Crystal & Symmetry & Case & Method & Remark & Result \\
\hline
Ga4LuTi2 & I4/mmm & uniaxial [001] strain of +2.4% & HSE06 hybrid DFT & - & DOS within ~0.2 eV of EF 0.522 states/eV per atom \\
N2TaV & Pmn2_1 & - & DFT (PBEsol) & without LO-TO splitting & highest-frequency Γ mode without LO–TO splitting 651 cm-1 \\
AsBi3Ga3In & Amm2 & in the unit cell of InAl3AsBi3 & r2SCAN meta-GGA & - & lowest Γ-point phonon frequency excluding acoustic modes (imaginary reported as negative) 30.89 cm-1 \\
ordered PbSi1.5Ge1.5 & Cm & - & r2SCAN+SOC & - & theoretical band-gap energy 0.00 eV \\
ordered PbGeS0.5Te1.5 & R3m & (0001) biaxial strain, ε = +2.4% & RS-DDH & - & theoretical direct band gap 1.011 eV \\
Fe5Hf & F-43m & - & r2SCAN+rVV10 & - & atomic volume 13.2 Å3/atom \\
Cl6CsMgRh & P312 & - & r2SCAN meta-GGA & - & lowest Γ-point phonon frequency excluding acoustic modes (imaginary reported as negative) 43.21 cm-1; average high-frequency dielectric constant 2.900; zero-frequency electronic refractive index (directional average) 1.703; Δn (ne − no) -0.146 \\
Ag3Cu5 & Cmmm & - & r2SCAN meta-GGA & - & calculated density 9.721 g cm⁻³; mean nearest-neighbour distance 2.643 Å; lattice constant a 7.556 Å; cell parameter along the b axis 7.699 Å; c 3.767 Å; mean nearest-neighbour (NN) distance of silver for a coordination number of 12 2.695 Å \\
SrCuGa & P4/nmm & on the lattice of SrRhGa & HISS & - & DOS within ~0.2 eV of EF 0.502 states/eV per atom \\
AlRbS2 & C2/c & - & r2SCAN meta-GGA & - & electron band mass 0.34 m_e \\
CdMg4O6Zn & C2/m & - & DFT-LDA & - & atomic volume 9.8 Å3/atom \\
Ta6Cr2MoCo3 & Immm & - & r2SCAN meta-GGA & without LO-TO splitting & highest-frequency Γ mode without LO–TO splitting 279 cm-1 \\